{"compound": "orthorhombic SnGaCuAuLa", "space_group": "Pma2", "system": "m/n superlattice, m = 2, n = 2", "method": "PET-OMat-S (machine-learned potential)", "shear modulus (Hill average) [GPa]": 32.51, "Young's modulus (Hill average) [GPa]": 85.86, "Poisson's ratio (Hill average)": 0.321, "longitudinal speed of sound in a polycrystal [km/s]": 3.684, "transverse speed of sound in a polycrystal [km/s]": 1.893, "elastic Debye temperature [K]": 226.9}
{"compound": "rhombohedral ordered Mg0.5Zn0.5CN2", "space_group": "R-3m", "system": "m/n superlattice, m = 1, n = 1", "method": "PET-OMAD-S (machine-learned potential)", "energy of formation [eV per atom]": -0.38}
{"compound": "orthorhombic Pt2NbHfSi2", "space_group": "Pmn2_1", "method": "PET-MAD-S 1.6 (machine-learned potential)", "shear modulus (Hill average) [GPa]": 80.76, "Young's modulus (Hill average) [GPa]": 213.1, "highest zone-centre vibration of the computed cell [cm⁻¹]": 406.1, "Poisson's ratio (Hill average)": 0.320, "longitudinal speed of sound in a polycrystal [km/s]": 4.884, "transverse speed of sound in a polycrystal [km/s]": 2.515}
{"compound": "LiSeAsS", "space_group": "Pm", "method": "RPA@r²SCAN", "remark": "doubtful: it includes the strain energy of another functional's geometry", "energy of formation [eV per atom]": -0.72}